## bare β-Ga2O3(010), surface Ga atom (bonded to 5 O; 1.7 Å below the adsorbate-free surface's top heavy atom) beside the adsorbed product of the step TiCl4 → TiCl3* + Cl*, coverage 0.73 per nm²
PBEsol ΔSCF on r2SCAN+rVV10 geometries results
remark: its lab check passed, but had no case like this; the surface is metastable, as it has a lower form; its calibration, in a metal, may not carry over; the product may have lower forms
Ga 2p3/2 binding energy (referenced to the vacuum level of the adsorbate-free surface, calibrated to one measured line): 1123.61 eV